Calculated properties

[rev-vdW-DF2] nickel–CH3NC(CH2)NCH3 fragment on the Si-terminated NiSi2(111) surface (remark: some starts fell apart, so it may be short-lived): shortest adsorbate-to-substrate Ni–Si bond distance = 2.27 angstrom, shortest bond from adsorbate Ni to surface Ni = 2.62 angstrom, shortest adsorbate-to-substrate C–Si bond distance = 2.06 angstrom, shortest adsorbate-to-substrate N–Si bond distance = 1.77 angstrom, C-C bond length of the adsorbed species = 1.48 angstrom, max. C-N bond length (adsorbate) = 1.47 angstrom
[rev-vdW-DF2] Ni(tmeda) adsorbed on Ni/Si-terminated NiSi(111), tmeda: tetramethylethylenediamine: shortest adsorbate-to-substrate Ni–Si bond distance = 2.26 angstrom, shortest bond from adsorbate Ni to surface Ni = 2.51 angstrom, shortest adsorbate-to-substrate N–Si bond distance = 2.14 angstrom, max. C-N bond length (adsorbate) = 1.51 angstrom, C-C bond length of the adsorbed species = 1.53 angstrom, Ni–N bond length in the adsorbate = 2.06 angstrom
[rev-vdW-DF2] Ni(CH2CHCH)Cp adsorbed on Ni-terminated δ-Ni2Si(100) (axes b < a < c): shortest adsorbate-to-substrate Ni–Si bond distance = 2.33 angstrom, shortest bond from adsorbate Ni to surface Ni = 2.58 angstrom, shortest adsorbate-to-substrate C–Ni bond distance = 1.90 angstrom, shortest adsorbate-to-substrate H–Ni bond distance = 1.77 angstrom, max. Ni-C bond length (adsorbate) = 2.23 angstrom, r_max(C–C), adsorbate-internal bonds = 1.48 angstrom